DFT results

## LaPtBiO₆ (P312)
DFT (r2SCAN) results
remark: without LO-TO splitting
maximum zone-center phonon frequency (no LO-TO splitting): 649 cm^-1

## Na₃Li₃TePo₂ (Imm2), +2.25% uniaxial strain along [001]
DFT (PBEsol) results
remark: without LO-TO splitting
maximum zone-center phonon frequency (no LO-TO splitting): 252 cm^-1

## AlBN₂ (R3m), at 10 GPa
DFT (r2SCAN) results
remark: without LO-TO splitting
maximum zone-center phonon frequency (no LO-TO splitting): 1200 cm^-1

## HfGe (Cmcm)
DFT (r2SCAN) results
remark: without LO-TO splitting
maximum zone-center phonon frequency (no LO-TO splitting): 235 cm^-1